Computed values

[ωB97X-D3(BJ)] gaseous CH2SiH3⁺, singlet, rearranged, cation of: silylmethyl radical: d(Si–C) = 1.810 Å, distance between the closest pair of carbon and hydrogen atoms = 1.093 Å, distance between the closest pair of silicon and hydrogen atoms = 1.470 Å
[optB88-vdW//r2SCAN+rVV10] Ru(0001), with a full layer of H in fcc hollows, reaction MoCl5 → MoCl4* + Cl*, 1.01 nm² cell (remark: not checked against measurements): annealed-surface reaction energy, separated reactants to adsorbed products = -0.81 eV
[PBEsol ΔSCF on r2SCAN+rVV10 geometries] bare AlN(10-10), Cl atom (bonded to Ti, and to Al of the surface; one of 4 alike) of intact adsorbed TiCl4, coverage 1.08 per nm² (remark: not checked against measurements; partly dissociated, with a bond stretched by over 18%): ΔEB(Cl 2p3/2) relative to Ti-bonded Cl in TiCl4 gas = -1.97 eV
[r2SCAN+rVV10] magnesium atom replacing tin in a free-standing 1T-SnS2 monolayer (remark: a lower bound, as the guest's own compounds aren't counted; not checked against measurements): formation enthalpy of the neutral defect, ΔHf(q = 0), Sn-rich, Mg chemical potential set by hcp Mg = 0.01 eV, formation enthalpy of the neutral defect, ΔHf(q = 0), S-rich, Mg chemical potential set by hcp Mg = -1.37 eV